First-principles data

Within r2SCAN+rVV10, the band of the bend of SiH bonded to Cl and two Si (the higher in wavenumber of 2 such; one mode per cell) at the reacting site before the step Cl* + H* → HCl(g) (with both atoms from the first of two neighbouring top atoms that aren't dimerised (SiH-Cl and SiH-H); each site atom also has an outer H) on otherwise H-covered Si(001)-2×1 (2.4 nm² cell) (remark: not checked against measurements; this method's intensities are noisy on Si and Ge, and weak ones by twofold or more) is found to have an IR intensity per cell with the field normal to the surface of 16 km/mol.